Calculations on HfTiSi4 (space group Amm2) with PET-OMAD-S (machine-learned potential) yield a bulk modulus of 133 GPa.
Calculations on Mg2Zn2SeTe3 (space group Pmm2) with DFT-PBE yield a bulk modulus of 41 GPa.
Calculations on Ag2AlGaTe4 (space group I-4) with DFT-PBEsol yield a bulk modulus of 50 GPa.
Calculations on hexagonal Cs₂GeCS (space group No. 187) with PET-OMAD-S (machine-learned potential) yield a bulk modulus of 32 GPa.
With EAM (force field), we obtain for rhombohedral intermetallic TiW₄ (space group No. 166) a bulk modulus of 239 GPa.
With GFN1-xTB (tight binding), we obtain for SnCSi10 (space group C222) a bulk modulus of 98 GPa.
Calculations on trigonal WCrPN (space group No. 156) with PET-OMat-S (machine-learned potential) yield a bulk modulus of 230 GPa.
With bond-order (force field), we obtain for rhombohedral ordered Cd₀.₂Zn₀.₈Te (space group No. 160) a bulk modulus of 50 GPa.
Calculations on Sn2CGe (space group R3m) with MACE-MPA-0 (machine-learned potential) yield a bulk modulus of 73 GPa.
Calculations on monoclinic ordered Sc₀.₅In₀.₅N (space group No. 12) with DFT-PBEsol yield a bulk modulus of 195 GPa.
With PET-OMat-S+D3(BJ) (machine-learned potential), we obtain for monoclinic In₆Te₃Se₂S (space group No. 8) a bulk modulus of 26 GPa.
With DFT-PBEsol, we obtain for orthorhombic Nb₂OC (space group No. 44) a bulk modulus of 291 GPa.
With PET-OMat-S (machine-learned potential), we obtain for Pd3PtGeSi3 (space group Pm) a bulk modulus of 143 GPa.
Calculations on orthorhombic BaSrZrTiO₆ (space group No. 47) with SevenNet-0 (machine-learned potential) yield a bulk modulus of 160 GPa.
With MACE-MPA-0+D3(BJ) (machine-learned potential), we obtain for CsRbAs2O4 (space group Pmc21) a bulk modulus of 19 GPa.
Calculations on In2Ga2AsN3 (space group Fmm2) with PET-OMAD-S (machine-learned potential) yield a bulk modulus of 117 GPa.
With SevenNet-l3i5 (machine-learned potential), we obtain for trigonal Ag₈OF₃ (space group No. 164) a bulk modulus of 84 GPa.
Calculations on monoclinic ordered W₀.₅Mo₀.₅Te₂ (space group No. 8) with rVV10 yield a bulk modulus of 40 GPa.
With MACE-MPA-0 (machine-learned potential), we obtain for hexagonal nickel arsenide (Ni₂As) (space group No. 189) a bulk modulus of 155 GPa.
Calculations on Au2CuSn3 (space group P-3m1) with DFT-PBEsol yield a bulk modulus of 91 GPa.
Calculations on zincblende Si₀.₅Ge₀.₅ with DFT-PBE yield a bulk modulus of 74 GPa.
With PBEsol+D3(BJ), we obtain for trigonal Ga₄TeSeS₂ (space group No. 156) a bulk modulus of 40 GPa.
Calculations on tetragonal Ba₂CaPbNb₄O₁₂ (space group No. 139) with DFT-PBEsol yield a bulk modulus of 190 GPa.
With PET-OMAD-S (machine-learned potential), we obtain for cubic intermetallic Li₃LaAg₄ (space group No. 229) a bulk modulus of 38 GPa.